DFT results

At the r2SCAN level, AlIn2P2As (Cm, no. 8) shows a lowest zone-center optical phonon frequency (negative if imaginary) of 64.32 cm^-1, a Tr(κ_L)/3 at 300 K of 22.12 W m⁻¹ K⁻¹ and a directionally averaged lattice thermal conductivity at 300 K without isotope scattering of 22.18 W m⁻¹ K⁻¹.